Simulation summary

Task: estimate the harmonic transition-state theory on r2SCAN+rVV10//rev-vdW-DF2 result for the I-transfer step from adsorbed MoO2I to the Mo(110) surface, MoO2I* → MoO2* + I* (remark: the same calculation in rev-vdW-DF2 missed its lab check on barriers; a bond is so stretched that an adsorbate may be little more than its pieces).
Answer: log10 of the forward rate constant in s⁻¹ at 200 °C 10.9, log10 of the forward rate constant in s⁻¹ at 300 °C 11.1 and log10 of the forward rate constant in s⁻¹ at 400 °C 11.3

Task: estimate the harmonic transition-state theory on r2SCAN+rVV10//rev-vdW-DF2 result for the reaction C2H2* → CHC* + H* on Al-terminated γ-TiAl(110) (remark: the same calculation in rev-vdW-DF2 missed its lab check on barriers; the slab's lower magnetic state isn't used).
Answer: log10 of the forward rate constant in s⁻¹ at 200 °C 8.4, log10 of the forward rate constant in s⁻¹ at 300 °C 9.3, log10 of the forward rate constant in s⁻¹ at 400 °C 9.9, log10 of the reverse rate constant in s⁻¹ at 300 °C, per site at unit coverages 5.3 and log10 of the reactive uptake coefficient per gas-surface collision at T = 300 °C 0.0

Q: What does harmonic transition-state theory on rev-vdW-DF2 give for the reaction Ti(CH3CH(CH3)O)4* + H* → Ti(CH3CH(CH3)O)3* + CH3CH(CH3)OH* on Si-terminated C54-TiSi2(111) (remark: this method missed its lab check on barriers; the saddle is only one stage's, and another may be higher; DFT didn't follow the whole path)?
A: The log10 of the forward rate constant in s⁻¹ at 200 °C, per site at unit coverages is -4.1, the log10 of the forward rate constant in s⁻¹ at 300 °C, per site at unit coverages is -1.0, the log10 of the forward rate constant in s⁻¹ at 400 °C, per site at unit coverages is 1.2 and the log10 of the reverse rate constant in s⁻¹ at 300 °C, per site at unit coverages is 3.3.

Q: What does harmonic transition-state theory on RPBE//rev-vdW-DF2 give for splitting of chemisorbed CH2NH into adsorbed CH2N and a hydrogen adatom on Si-terminated TaSi2(10-12) (remark: the surface itself rearranges)?
A: The log10 of the forward rate constant in s⁻¹ at 200 °C is 4.7, the log10 of the forward rate constant in s⁻¹ at 300 °C is 6.2, the log10 of the forward rate constant in s⁻¹ at 400 °C is 7.3, the log10 of the reverse rate constant in s⁻¹ at 300 °C, per site at unit coverages is 4.2 and the log10 of the reactive uptake coefficient per gas-surface collision at T = 300 °C is -2.0.

Task: estimate the harmonic transition-state theory on optB88-vdW//rev-vdW-DF2 result for CCN(a) → CN(a) + C(a) on the ruthenium (0001) surface (remark: the same calculation in rev-vdW-DF2 missed its lab check on barriers).
Answer: log10 of the forward rate constant in s⁻¹ at 200 °C 3.0, log10 of the forward rate constant in s⁻¹ at 300 °C 4.6, log10 of the forward rate constant in s⁻¹ at 400 °C 5.8 and log10 of the reverse rate constant in s⁻¹ at 300 °C, per site at unit coverages -0.1

Task: estimate the harmonic transition-state theory on RPBE//rev-vdW-DF2 result for the reaction cyclo[C(CH2CH3)CH2CH2CH2CH2]* → cyclo[C(CH2CH3)CH2CH2CH2CH]* + H* on Ir(211).
Answer: log10 of the forward rate constant in s⁻¹ at 200 °C 13.0, log10 of the forward rate constant in s⁻¹ at 300 °C 13.1, log10 of the forward rate constant in s⁻¹ at 400 °C 13.1 and log10 of the reverse rate constant in s⁻¹ at 300 °C, per site at unit coverages 3.8

Task: estimate the harmonic transition-state theory on optB88-vdW//rev-vdW-DF2 result for the formation of MoO2(NH)* and H* from MoO2(NH2)* on the Mo/N-terminated β-Mo2N(001) slab (remark: the same calculation in rev-vdW-DF2 missed its lab check on barriers).
Answer: log10 of the forward rate constant in s⁻¹ at 200 °C 1.1, log10 of the forward rate constant in s⁻¹ at 300 °C 3.2, log10 of the forward rate constant in s⁻¹ at 400 °C 4.8 and log10 of the reverse rate constant in s⁻¹ at 300 °C, per site at unit coverages 2.8

Task: estimate the harmonic transition-state theory on RPBE//rev-vdW-DF2 result for the reaction Al(C2H5)3* → Al(C2H5)2* + C2H5* on Al-terminated θ-CuAl2(001) precovered with 2.2 dmap per nm² (1.83 nm² cell, dmap: 1-dimethylamino-2-propoxide) (remark: the surface itself rearranges; it may split as it lands; the layer rearranges into a higher form than its reference, and a lower one may exist; may be too fast, as any rise to the separated fragments isn't counted; the reactant is unbound in this method, so this means little).
Answer: log10 of the forward rate constant in s⁻¹ at 200 °C 1.0, log10 of the forward rate constant in s⁻¹ at 300 °C 2.9 and log10 of the forward rate constant in s⁻¹ at 400 °C 4.2

Q: What does harmonic transition-state theory on optB88-vdW//rev-vdW-DF2 give for the MoO2Cl2* + SiH3* → MoO2Cl* + SiH3Cl* step on the (110) surface of Mo5Si3 with Si termination (remark: the same calculation in rev-vdW-DF2 missed its lab check on barriers)?
A: The log10 of the forward rate constant in s⁻¹ at 200 °C, per site at unit coverages is 0.4, the log10 of the forward rate constant in s⁻¹ at 300 °C, per site at unit coverages is 2.6, the log10 of the forward rate constant in s⁻¹ at 400 °C, per site at unit coverages is 4.2 and the log10 of the reverse rate constant in s⁻¹ at 300 °C, per site at unit coverages is 2.8.

Task: estimate the harmonic transition-state theory on RPBE//rev-vdW-DF2 result for the reaction NH3* + Cl* → NH2* + HCl* on Al-terminated Al3Ta(110) (remark: a lower minimum lies just before the saddle).
Answer: log10 of the forward rate constant in s⁻¹ at 200 °C, per site at unit coverages -1.3, log10 of the forward rate constant in s⁻¹ at 300 °C, per site at unit coverages 1.0 and log10 of the forward rate constant in s⁻¹ at 400 °C, per site at unit coverages 2.6

Q: What does harmonic transition-state theory on r2SCAN+rVV10//rev-vdW-DF2 give for the reaction cyclo[CH2CH2CH2CH2CH2CH]* → cyclo[CH2CH2CH2CH2CHCH]* + H* on Co(0001) (remark: the same calculation in rev-vdW-DF2 missed its lab check on barriers)?
A: The log10 of the forward rate constant in s⁻¹ at 200 °C is 11.2, the log10 of the forward rate constant in s⁻¹ at 300 °C is 11.5, the log10 of the forward rate constant in s⁻¹ at 400 °C is 11.8 and the log10 of the reverse rate constant in s⁻¹ at 300 °C, per site at unit coverages is 6.4.

Task: estimate the harmonic transition-state theory on optB88-vdW//rev-vdW-DF2 result for the H-transfer step from adsorbed CH3CH2CH2C to the Rh(211) surface, CH3CH2CH2C* → CH3CH2CHC* + H* (remark: the same calculation in rev-vdW-DF2 missed its lab check on barriers).
Answer: log10 of the forward rate constant in s⁻¹ at 200 °C 7.7, log10 of the forward rate constant in s⁻¹ at 300 °C 8.6, log10 of the forward rate constant in s⁻¹ at 400 °C 9.2 and log10 of the reverse rate constant in s⁻¹ at 300 °C, per site at unit coverages 6.5

Task: estimate the harmonic transition-state theory on RPBE//rev-vdW-DF2 result for the reaction TaH* → Ta* + H* on N-terminated ε-TaN(10-11).
Answer: log10 of the forward rate constant in s⁻¹ at 200 °C 6.3, log10 of the forward rate constant in s⁻¹ at 300 °C 7.5, log10 of the forward rate constant in s⁻¹ at 400 °C 8.3 and log10 of the reverse rate constant in s⁻¹ at 300 °C, per site at unit coverages 9.3

Q: What does harmonic transition-state theory on rev-vdW-DF2 give for the decomposition of adsorbed Al(CH3CH(CH2)CH3)Cl2 to adsorbed AlCl2 and CH3CH(CH2)CH3 on aluminum-terminated RuAl(100) (remark: this method missed its lab check on barriers)?
A: The log10 of the forward rate constant in s⁻¹ at 200 °C is 1.7, the log10 of the forward rate constant in s⁻¹ at 300 °C is 3.7, the log10 of the forward rate constant in s⁻¹ at 400 °C is 5.2, the log10 of the reverse rate constant in s⁻¹ at 300 °C, per site at unit coverages is 8.7 and the log10 of the reactive uptake coefficient per gas-surface collision at T = 300 °C is 0.0.

Q: What does harmonic transition-state theory on rev-vdW-DF2 give for the reaction NH* → H* + N* on Si-terminated hexagonal MoSi2(10-11) (remark: this method missed its lab check on barriers)?
A: The log10 of the forward rate constant in s⁻¹ at 200 °C is 0.0, the log10 of the forward rate constant in s⁻¹ at 300 °C is 2.4, the log10 of the forward rate constant in s⁻¹ at 400 °C is 4.0 and the log10 of the reverse rate constant in s⁻¹ at 300 °C, per site at unit coverages is 6.2.

Task: estimate the harmonic transition-state theory on optB88-vdW//rev-vdW-DF2 result for the H-transfer step from adsorbed BHI2 to the Cu(111) surface, BHI2* → BI2* + H* (remark: the same calculation in rev-vdW-DF2 missed its lab check on barriers; only an estimate, as no saddle converged).
Answer: log10 of the forward rate constant in s⁻¹ at 200 °C 12.9, log10 of the forward rate constant in s⁻¹ at 300 °C 12.9, log10 of the forward rate constant in s⁻¹ at 400 °C 12.9, log10 of the reverse rate constant in s⁻¹ at 300 °C, per site at unit coverages 9.0 and log10 of the reactive uptake coefficient per gas-surface collision at T = 300 °C 0.0